transition-state theory on r2SCAN+rVV10 run on bare W(110) surface, (cyclopentadienyl)trimethoxohafnium adsorbed on a full inhibitor layer of bis(dimethylamino)dimethylsilane (bound by SiMe2(NMe2)2 → SiC4H12N* + C2H6N*; 1.3 per nm²), less one molecule per cell,, 1.48 nm² surface unit cell, gas-phase pressure of 10 Pa (remark: not checked against measurements; with estimated vibrations) finished: common logarithm of the fraction of sites occupied by the intact molecule at equilibrium at 250 °C, disregarding reactions = 0.0
transition-state theory on r2SCAN+rVV10 run on amorphous HfO2 with 6.7 OH per nm², benzoic acid adsorbed, 1.19 nm² cell, gas at 10 Pa (remark: not checked against measurements; one patch of a glass that a learned potential made) finished: common logarithm of the fraction of sites occupied by the intact molecule at equilibrium at 250 °C, disregarding reactions = 0.0
transition-state theory on rev-vdW-DF2//r2SCAN+rVV10 run on model SiOCH: methylated a-SiO2, 2.8 Si-CH3 nm⁻², 1.4 OH nm⁻², MoCl5 adsorbed on a full inhibitor layer of (dimethylamino)trimethylsilane (bound by SiMe3(NMe2) + H* → SiC3H9* + C2H7N; 0.7 per nm²), 1.45 nm² surface unit cell, gas-phase pressure of 10 Pa (remark: not checked against measurements; one patch of a glass that a learned potential made; the slab may have a lower form; with estimated vibrations) finished: common logarithm of the fraction of sites occupied by the intact molecule at equilibrium at 400 °C, disregarding reactions = -10.0
transition-state theory on HSE06-D3(BJ)//r2SCAN+rVV10 run on amorphous Si3N4 with 4.3 NH2 and 4.3 NH per 100 Å² of surface, SiH3(NSi2H6) adsorbed, 1.16 nm² surface unit cell, gas-phase pressure of 10 Pa (remark: not checked against measurements; one patch of a glass that a learned potential made; the slab has a lower form) finished: common logarithm of the fraction of sites occupied by the intact molecule at equilibrium at 250 °C, disregarding reactions = -5.4
transition-state theory on ωB97M-V//r2SCAN+rVV10 run on amorphous Al2O3 with 7.2 OH per nm², HfCl4 adsorbed on a full inhibitor layer of acetic acid (bound by AcOH + OH* → C2H3O2* + H2O; 5.4 per nm²), 1.11 nm² cell, gas at 10 Pa (remark: not checked against measurements; one patch of a glass that a learned potential made; the reference layer relaxed to a lower form; the slab has a lower form; with estimated vibrations) finished: common logarithm of the fraction of sites occupied by the intact molecule at equilibrium at 250 °C, disregarding reactions = 0.0
transition-state theory on optB88-vdW//r2SCAN+rVV10 run on bare Ru(0001), TiI4 adsorbed, 1.01 nm² cell, gas at 10 Pa (remark: not checked against measurements) finished: common logarithm of the fraction of sites occupied by the intact molecule at equilibrium at 250 °C, disregarding reactions = 0.0
transition-state theory on r2SCAN+rVV10 run on bare Mo(110) surface, tetrakis(dimethylamido)hafnium adsorbed on a full inhibitor layer of ethanol (bound by EtOH → C2H5O* + ½ H2; 5.9 per nm²), 1.54 nm² surface unit cell, gas-phase pressure of 10 Pa (remark: not checked against measurements; with estimated vibrations) finished: common logarithm of the fraction of sites occupied by the intact molecule at equilibrium at 250 °C, disregarding reactions = -10.0
transition-state theory on optB88-vdW//r2SCAN+rVV10 run on clean TiN(100), tricarbonyl(cycloheptatriene)molybdenum adsorbed on a full inhibitor layer of butylphosphonic acid (bound by BuPO3H2 → PC4H10O3* + ½ H2; 5.6 per nm²), 1.78 nm² surface unit cell, gas-phase pressure of 10 Pa (remark: not checked against measurements; with estimated vibrations) finished: common logarithm of the fraction of sites occupied by the intact molecule at equilibrium at 250 °C, disregarding reactions = -9.4